First-principles data

* BaSr3ZnAu (Pmm2): AM05 (remark: doubtful: it includes the strain energy of another functional's geometry) alloy formation enthalpy from the P4/mmm parent compounds Sr$_4$ZnAu and Ba$_4$ZnAu -0.372 meV atom⁻¹